Calculated properties

K2LiAlH6 (R-3m)
functional: r2SCAN meta-GGA
ρ: 1.62 g/cm3
atomization energy per atom: 2.46 eV atom⁻¹
measured: density = 1.571 g/cm³

Ni1 Pt2 Sc3 Sn3 (P-62m, #189)
functional: r2SCAN meta-GGA
ρ: 9.28 g/cm3
signed distance to the hull of all other phases (positive above): -12 meV per atom
atomization energy per atom: 5.17 eV atom⁻¹
DOS at EF: 0.23 per eV per atom

Cl2 F2 Nb1 (Immm, #71)
functional: r²SCAN+rVV10
ρ: 3.54 g/cm3
signed distance to the hull of all other phases (positive above): -8 meV per atom
atomization energy per atom: 4.70 eV atom⁻¹

Be1 Li4 N2 (Cm, #8)
functional: r2SCAN meta-GGA
ρ: 1.81 g/cm3
atomization energy per atom: 3.41 eV atom⁻¹

Co1 Rb3 S3 (P63/m, #176)
functional: r2SCAN meta-GGA
ρ: 2.71 g/cm3
signed distance to the hull of all other phases (positive above): 30 meV per atom
atomization energy per atom: 3.29 eV atom⁻¹

Ca1 Er1 Ni4 (F-43m, #216)
functional: DFT (PBE)
ρ: 8.02 g/cm3
DOS at EF: 1.10 per eV per atom

Al4 Sc1 Y1 (F-43m, #216)
functional: DFT (PBEsol)
ρ: 3.55 g/cm3
DOS at EF: 0.65 per eV per atom

Eu1 S4 Sn1 Sr2 (P2/m, #10)
functional: r2SCAN meta-GGA
ρ: 4.48 g/cm3
signed distance to the hull of all other phases (positive above): 56 meV per atom
atomization energy per atom: 4.52 eV atom⁻¹

Cs2 P1 Rb4 Sb1 (R-3m, #166)
functional: r²SCAN+rVV10
ρ: 4.01 g/cm3
signed distance to the hull of all other phases (positive above): 8 meV per atom
atomization energy per atom: 1.84 eV atom⁻¹

α-AgVO3
functional: DFT (PBEsol)
ρ: 4.80 g/cm3
measured: AgVO3 (orthorhombic): density = 5200 kg/m³

Ag1 C2 N2 Rb2 (P-1, #2)
functional: r2SCAN meta-GGA
ρ: 3.00 g/cm3
signed distance to the hull of all other phases (positive above): 306 meV per atom
atomization energy per atom: 4.26 eV atom⁻¹

ordered CoTe0.5Se1.5 (P21, #4)
functional: r2SCAN meta-GGA
ρ: 7.33 g/cm3
signed distance to the hull of all other phases (positive above): 31 meV per atom
atomization energy per atom: 3.48 eV atom⁻¹
DOS at EF: 0.27 per eV per atom

rock salt ZrSe
functional: r2SCAN meta-GGA
ρ: 6.89 g/cm3
atomization energy per atom: 5.27 eV atom⁻¹
DOS at EF: 0.77 per eV per atom

BaZn(CO3)F2 (P63/m)
functional: r2SCAN meta-GGA
ρ: 4.99 g/cm3
signed distance to the hull of all other phases (positive above): -21 meV per atom
atomization energy per atom: 5.25 eV atom⁻¹

La3Al (Fm-3m)
functional: DFT (PBE)
ρ: 5.95 g/cm3
signed distance to the hull of all other phases (positive above): 171 meV per atom
atomization energy per atom: 4.07 eV atom⁻¹
DOS at EF: 1.64 per eV per atom
measured: La3Al (hexagonal, P63/mmc): density = 5.971 g/cm³ (X-ray density)

Ag1 Cs1 O4 W1 (I-4, #82)
functional: DFT (PBEsol)
ρ: 5.33 g/cm3

F6 Th1 Tl2 (P-62m, #189)
functional: r²SCAN+rVV10
ρ: 8.17 g/cm3
signed distance to the hull of all other phases (positive above): 3 meV per atom
atomization energy per atom: 5.20 eV atom⁻¹

Ga2 Ge2 Hg5 Se11 (P1, #1)
functional: r2SCAN meta-GGA
ρ: 6.41 g/cm3
signed distance to the hull of all other phases (positive above): 35 meV per atom
atomization energy per atom: 2.54 eV atom⁻¹

Cu2 Ni3 Y1 (P6/mmm, #191)
functional: r2SCAN meta-GGA
ρ: 7.95 g/cm3
signed distance to the hull of all other phases (positive above): 6 meV per atom
atomization energy per atom: 4.56 eV atom⁻¹
DOS at EF: 0.65 per eV per atom

As2 S1 Sn1 (Pmn21, #31)
functional: r²SCAN+rVV10
ρ: 5.19 g/cm3
signed distance to the hull of all other phases (positive above): 8 meV per atom
atomization energy per atom: 3.42 eV atom⁻¹

Mn1 O2 (Pmmn, #59)
functional: DFT (PBE)
ρ: 3.98 g/cm3
signed distance to the hull of all other phases (positive above): 107 meV per atom
atomization energy per atom: 4.95 eV atom⁻¹
measured: Mn1 O2 (phase not stated): cohesive energy = 1299.1 kJ/mol, or 4.4881 eV per atom (298.15 K, atomisation enthalpy at 298 K); Mn1 O2 (tetragonal, P42/mnm): density = 5.08 g/cm³ (298 K)

Cr2 O6 V1 (P21/c, #14)
functional: r²SCAN+U
ρ: 4.75 g/cm3
signed distance to the hull of all other phases (positive above): 34 meV per atom
DOS at EF: 0.05 per eV per atom

Cs1 Hf1 Li1 O3 (Cmcm, #63)
functional: r²SCAN+rVV10
ρ: 6.57 g/cm3
signed distance to the hull of all other phases (positive above): 105 meV per atom
atomization energy per atom: 5.74 eV atom⁻¹

Ag1 Br4 Sb1 (P2/m, #10)
functional: r²SCAN+rVV10
ρ: 5.02 g/cm3
signed distance to the hull of all other phases (positive above): 39 meV per atom
atomization energy per atom: 2.53 eV atom⁻¹

Li2NbH7 (P1)
functional: r2SCAN meta-GGA
ρ: 2.26 g/cm3
signed distance to the hull of all other phases (positive above): -30 meV per atom
atomization energy per atom: 2.89 eV atom⁻¹

BiIrSe (Pmn21)
functional: r²SCAN+rVV10
ρ: 12.13 g/cm3
signed distance to the hull of all other phases (positive above): 40 meV per atom
atomization energy per atom: 4.57 eV atom⁻¹
measured: BiIrSe (pyrite type, P213): density = 12.82 g/cm³ (298 K, ordered, X-ray density)

Ca(OH)2-II
functional: r²SCAN+rVV10
ρ: 2.65 g/cm3
signed distance to the hull of all other phases (positive above): 12 meV per atom
atomization energy per atom: 4.56 eV atom⁻¹
measured: Ca(OH)2 (P-3m1): cohesive energy = 2097.9 kJ/mol (298 K, standard enthalpy of atomisation); Ca(OH)2 (portlandite, P-3m1): density = 2.3 g/cm³

Ca1 Mg1 Te2 (I-42d, #122)
functional: r²SCAN+rVV10
ρ: 3.48 g/cm3
atomization energy per atom: 3.56 eV atom⁻¹

cubic YHO (F-43m, #216)
functional: r2SCAN meta-GGA
ρ: 4.79 g/cm3
signed distance to the hull of all other phases (positive above): -33 meV per atom
atomization energy per atom: 5.60 eV atom⁻¹

As2 Ba2 Sr1 (P-3m1, #164)
functional: DFT (PBE)
ρ: 4.61 g/cm3
atomization energy per atom: 3.33 eV atom⁻¹

Ba5 F8 H1 P1 (P4mm, #99)
functional: r²SCAN+rVV10
ρ: 4.87 g/cm3
signed distance to the hull of all other phases (positive above): 9 meV per atom
atomization energy per atom: 5.16 eV atom⁻¹

TiVAlB6 (P-6m2)
functional: DFT (PBE)
ρ: 4.27 g/cm3
signed distance to the hull of all other phases (positive above): 34 meV per atom
atomization energy per atom: 6.32 eV atom⁻¹
DOS at EF: 0.23 per eV per atom